DFT results

Calculations on the reaction [C6H6N]* + HfCpCl3 → Cl* + [C6H6N]Hf(C5H5)Cl2 (HfCpCl3 = trichloro(cyclopentadienyl)hafnium) at a full inhibitor layer of aniline (bound by aniline + OH* → C6H6N* + H2O; 4.2 per nm²), less one molecule per cell, on amorphous HfO₂ surface bearing 6.7 OH groups per nm² (surface cell area 1.19 nm², p = 10 Pa) with transition-state theory on ωB97M-V//r2SCAN+rVV10 (remark: not checked against measurements; from a constrained structure, not a true saddle; one patch of a glass that a learned potential made; with estimated vibrations) yield a log10 of the net rate per site in s⁻¹ at 150 °C, for this reaction in the absence of competing ones of -0.4, a log10 of the net rate per site in s⁻¹ at 250 °C, for this reaction in the absence of competing ones of -0.7 and a log10 of the net rate per site in s⁻¹ at 350 °C, for this reaction in the absence of competing ones of -0.9.